Calculated properties

According to PBEsol, Ag$_5$AuIn$_4$Sb$_4$ (space group #2) (remark: doubtful: a label or description may not fit the structure that was computed) has an energy of mixing from Au3In2Sb2 and Ag3In2Sb2 in the C2/m structure of -2.085 meV/atom.